Calculated properties

r2SCAN+rVV10 run on α-cristobalite SiO2(101) with 4.9 single silanols per nm², band of the O-H stretch of OH bonded to Hf (one mode per cell) at the reacting site after the step O-HfCl3* + H2O → O-HfCl2(OH)* + HCl (earlier: HfCl4 binds at O-H and loses Cl as HCl), 1.6 nm² cell (remark: not checked against measurements; the product may have lower forms) finished: out-of-plane IR intensity per cell = 24 km/mol
PBEsol run on fully passivated Si(100)-2×1 with one OH on each dimer atom along one side of the row and one H on each along the other, band of the O-H stretch of OH bonded to Si (4 modes per cell), slab model with a cell area of 1.2 nm² (remark: not checked against measurements) finished: out-of-plane IR intensity per cell = 72 km/mol